DFT results

Q: What does r²SCAN give for a randomly mixed alloy of Bi0.5Lu1.5Sn2O7 (space group Fd-3m)?
A: The average lutetium–oxygen nearest-neighbour (NN) separation is 2.41 Å and the average bismuth–oxygen nearest-neighbour (NN) separation is 2.51 Å.